| compound | system | theory | remark | IAO partial charge on O in the ground state [e] |
|---|---|---|---|---|
| nitrided SiO2 on Si(001) | added O atom (bonded to 2 Si at 1.62 to 1.64 Å with an angle of 155°; 0.9 Å into the Si from the interface) at a regular Si-Si bond with added O (charge 0; 1.1 Å into the Si from the interface) in a stack | DFT-HSE06 | one small model of the interface | -0.91 |
| amorphous Al$_2$O$_3$ film on amorphous InGaZn$_4$O$_7$ | O atom (bonded to 2 Al at 1.77 to 1.82 Å and 1 In at 2.32 Å; bonded to the added In; 1.8 Å into the amorphous Al2O3 from the interface) at In on Al's site (charge 0; 2.1 Å into the amorphous Al2O3 from the interface) in a stack | DFT-HSE06 | one small model of the interface | -0.91 |
| GeO$_2$/Ge(001) | O atom (bonded to 2 Ge at 1.74 to 1.80 Å with an angle of 167°; 1.8 Å from the defect's centre; 0.5 Å into the Ge from the interface) at a Ge dangling bond (backed by two Ge and one O) (charge -1; 0.3 Å into the Ge from the interface) in a stack | DFT-HSE06 | one small model of the interface | -0.83 |
| a-SiO$_2$ on a-InGaZnO$_4$ (model 2) | O atom (bonded to 1 H at 0.97 Å, 1 Ga at 1.99 Å, 1 Zn at 2.17 Å and 1 In at 2.20 Å; bonded to the added H; 3.2 Å into the amorphous InGaZnO4 from the interface) at Cu on Ga's site with added H (charge 0; spin moment 1 μB; 3.6 Å into the amorphous InGaZnO4 from the interface) in a stack | DFT-HSE06 | one small model of the interface; a lower structure may be missing | -0.79 |